First-principles data

According to rVV10, the point defect Cl_S (site 3 of 4) in PtSTe (Pm, No. 6) (1 in 16) has a density of states within about 0.4 eV of the Fermi energy of 0.372 states/eV per atom. At the hybrid DFT (HSE06) level, V3Cr intermetallic (P4/mmm, No. 123) shows a calculated band gap of 0.00 eV. At the DFT (r2SCAN) level, the (0 1 0) surface plane of Cd3ZnS3Te (Cm, No. 8) (4.1 Å film) shows a VBM depth below vacuum of 6.20 eV. At the DFT (PBEsol) level, the (11-20) surface of Mg2Zn3S2Te3 (R3m) (6.3 Å film) shows a VBM depth below vacuum of 5.58 eV. At the r2SCAN+D3(BJ)+SOC level, the (1 1 0) surface plane of Hf3ZrRh2 intermetallic (P4/mmm, No. 123) (4.6 Å film) shows a WF of 3.91 eV. According to DFT (LDA), a neutral Ca-on-K antisite (site 2 of 2) in K2CaSnO4 (P2/m) (32-atom cell) has a calculated largest energy gap near the Fermi level of 1.814 eV and a calculated E_LUMO − E_HOMO of 0.000 eV. At the hybrid DFT (HSE06) level, Ta2Ir2AlSb (I-42d) (remark: doubtful) shows an electron effective mass m* of 0.30 m_e. According to SOGGA, the point defect Hf_Al^{0} (site 1 of 4) in Hf3WAl8 intermetallic (Cm, No. 8) (36-atom cell, from the pure elements) (remark: doubtful: it includes the strain energy of another functional's geometry) has a ΔEf of 1.07 eV. According to r2SCAN+SOC, the (1 0 0) surface plane of LaPdBi2 intermetallic (P4/nmm, No. 129) (9.3 Å film) has a γ_surf of 0.68 J m-2. According to DFT (r2SCAN), the (0 0 1) surface plane of Au8Sn intermetallic (I4/mmm, No. 139) (6.1 Å film) has a ⟨dNN⟩ of 2.881 Å, a film thickness (nucleus to nucleus) of 4.285 Å and a minimum distance between any two atoms of 2.856 Å. According to hybrid DFT (HSE06), MnAg2Au6Cu2 intermetallic (C2/m, No. 12) has a calculated band gap of 0.00 eV. According to DFT (r2SCAN), Sb substituting for Cr (8-fold site) in Mo4Cr3 (I4/mmm) (1 in 15) has a lattice parameter a of 3.050 Å, a cell length c of 21.31 Å, a mean dopant–neighbour distance over the 8 closest atoms of 2.724 Å and a relative change in volume per atom of 1.852 %. According to MS-B86bl, TiZn intermetallic (P4/mmm, No. 123) has a density of states within about 0.2 eV of the Fermi energy of 1.003 states/eV per atom and a Fermi velocity averaged over the Fermi surface of 3.133 10⁵ m/s. According to PBEsol+SOC, the (1 1 0) surface plane of titanium manganese antimonide (TiMn2Sb) (Fm-3m, No. 225) (4.2 Å film) (remark: doubtful) has a net spin moment of 0.78 μ_B/atom. According to DFT (PBEsol), the (0 0 1) surface plane of Pt2Ni intermetallic (I4/mmm, No. 139) (11.0 Å film) has a WF of 5.66 eV. According to DFT (r2SCAN), the point defect S_F in hafnium titanium fluoride (HfTiF6) (Fm-3m, No. 225) (1 in 24) has a density of states within about 0.4 eV of the Fermi energy of 0.270 states/eV per atom, a DOS spin polarization near EF of 100 %, a total magnetic moment per cell of 7 Bohr magnetons and a maximum local spin moment of 1.392 Bohr magnetons.